Calculated properties

formula & space group & system & method & result \\
\hline
monoclinic Pd$_3$AuZn (001) surface & No. 15 & d$_{slab}$ = 6.8 Å & r²SCAN & work function 5.12 eV \\
cubic SnC$_2$N$_4$ & No. 224 & - & HSE06 & density 1.715 g/cm³; mean distance to the nearest neighbour 1.308 Å; lattice constant a 7.274 Å; mean distance from Sn to its 4 nearest neighbours 1.948 Å \\
trigonal Hf$_4$SSe$_6$Te & No. 156 & $\mathrm{V_{Se}}^{×}$ center (site 5 of 6), 36 atoms/cell & rVV10 & density of states within about 0.4 eV of the Fermi level 0.359 states/eV per atom \\
orthorhombic Mg$_2$Pb$_3$Se$_3$TeS & No. 44 & - & PET-OMat-S (machine-learned potential) & highest zone-centre vibration of the computed cell 255.8 cm⁻¹ \\
trigonal Ta$_2$Mo$_2$CN & No. 164 & - & MVS & density of states within about 0.2 eV of the Fermi level 0.543 states/eV per atom \\
tetragonal Y$_2$ZnAl & No. 123 & - & r2SCAN+SOC & density of states within about 0.4 eV of the Fermi level 0.562 states/eV per atom \\
tetragonal Ti$_2$Pt$_2$InBi (110) surface & No. 122 & d$_{slab}$ = 4.4 Å & HISS & calculated band gap 0.43 eV \\
alpha-Ti (10-11) surface & - & d$_{slab}$ = 19.8 Å & HISS & density of states within about 0.2 eV of the Fermi level 0.555 states/eV per atom \\